* WZnAl2 [Pmm2]: SCAN (remark: doubtful: it includes the strain energy of another functional's geometry) formation energy 0.0 eV per atom
* Mg2TaSe3 [P-3m1]: SevenNet-0 (machine-learned potential) formation energy -0.8 eV per atom
* AuAlSnSe4 [P1]: r²SCAN (remark: doubtful: it includes the strain energy of another functional's geometry) formation energy -0.5 eV per atom
* MnPSe4 [C2/m]: rev-vdW-DF2 formation energy -0.3 eV per atom
* HfTaWN3 [P3m1]: PBEsol formation energy -1.0 eV per atom
* In6GaP2Sb5 [R3m]: PET-MAD-S 1.6 (machine-learned potential) formation energy -0.2 eV per atom
* Ti2MoCoIr2Si3 [Amm2]: MACE-MPA-0 (machine-learned potential) formation energy -0.8 eV per atom
* Sr4Pd3Sn [Pmm2]: PET-OMat-S (machine-learned potential) formation energy -0.6 eV per atom
* plutonium diselenide (PuSe2) [P4/nmm]: PBEsol formation energy -1.4 eV per atom
* HfPd6Ge6 [P6/mmm]: HSE06 (remark: doubtful: it includes the strain energy of another functional's geometry) formation energy -0.5 eV per atom
* In2Ga2PSb3 [P3m1]: PET-OMAD-S (machine-learned potential) formation energy -0.1 eV per atom
* NaGaP [C2/m]: PBEsol formation energy -0.4 eV per atom
* SnZn4Se5 [I4/mmm]: GAM (remark: doubtful: it includes the strain energy of another functional's geometry) formation energy -0.1 eV per atom
* RhPd3 [Cmmm]: PET-OMat-S (machine-learned potential) formation energy 0.1 eV per atom
* Li2CdGe [Fm-3m]: LDA formation energy -0.3 eV per atom
* NbAg2 [P6/mmm]: HSE06 formation energy 0.3 eV per atom
* Cd2Mg5S4Se3 [R3m]: PET-OMat-S (machine-learned potential) formation energy -1.1 eV per atom
* Hg3STe2 [C2], C2 atomic arrangement with 48% mixed pairs: MACE-MPA-0 (machine-learned potential) formation energy -0.1 eV per atom
* SrAgGe3 [I4mm]: r²SCAN formation energy -0.3 eV per atom
* BeZnSnGeP4 [Aem2]: vdW-DF2 (remark: doubtful: it includes the strain energy of another functional's geometry) formation energy -0.2 eV per atom
* MoCo5Pt6 [Immm]: MS-B86bl (remark: doubtful: it includes the strain energy of another functional's geometry) formation energy -0.2 eV per atom
* PrNiGe [P63/mmc]: PBEsol formation energy -0.7 eV per atom
* Y6AlN7 [I4/mmm]: PET-OMat-S (machine-learned potential) formation energy -1.6 eV per atom
* Mg2HfO4 [C2/m]: HSE06 (remark: doubtful: it includes the strain energy of another functional's geometry) formation energy -3.2 eV per atom
* Ge2MgSSe2 [P-3m1]: SCAN+rVV10 formation energy -0.6 eV per atom
* Ti3Fe4In [P4/mmm]: r²SCAN formation energy -0.1 eV per atom
* Cd3HgSe4 [Pmm2]: HSE06 formation energy -0.6 eV per atom
* NbCr3Al2C2 [P3m1]: r²SCAN formation energy -0.2 eV per atom
* Ni3Ga [I4/mmm]: RPA@PBEsol (remark: doubtful: it includes the strain energy of another functional's geometry) formation energy -0.3 eV per atom
* Cd3SeTe2 [C2/c]: r²SCAN formation energy -0.5 eV per atom
* NaGaSi [P4/nmm]: MACE-MPA-0 (machine-learned potential) formation energy 0.0 eV per atom
* Zr3Sn [I-4]: PET-OMat-S (machine-learned potential) formation energy -0.3 eV per atom